[PET-OMAD-S (machine-learned potential)] SrTaNO2 in I4cm: Tr(κ_L)/3 at 300 K = 7.084 W/(m·K), lattice thermal conductivity perpendicular to the c axis at 300 K = 7.379 W/(m·K), lattice thermal conductivity parallel to c (300 K) = 6.494 W/(m·K), lattice thermal conductivity (κ_xx + κ_yy + κ_zz)/3 at 300 K with one isotope per element = 7.095 W/(m·K)
[r²SCAN] KGaSi in P-6m2 (remark: doubtful: two programs disagree under PBEsol): Tr(κ_L)/3 at 300 K = 9.289 W/(m·K), lattice thermal conductivity perpendicular to the c axis at 300 K = 12.62 W/(m·K), lattice thermal conductivity parallel to c (300 K) = 2.618 W/(m·K), lattice thermal conductivity (κ_xx + κ_yy + κ_zz)/3 at 300 K with one isotope per element = 9.950 W/(m·K)